Simulation summary

At the hybrid DFT (HSE06) level, AgAuBa2Mg4Si2 (Amm2) (remark: doubtful: it includes the strain energy of another functional's geometry) shows a ΔH_mix relative to BaMg2AuSi (I4mm) and BaMg2AgSi (I4mm) of -0.238 meV per atom.